Q: What does DFT-PBEsol give for Mg2AlNbO6 (Fm-3m)?
A: The calculated smallest direct gap is 1.681 eV.

Task: estimate the rMGGAC result for ordered AlP₀.₂₅As₀.₅Sb₀.₂₅ (I4̄2m, tetragonal) (+3% uniaxial strain along [100], other dimensions held).
Answer: calculated smallest direct gap 1.907 eV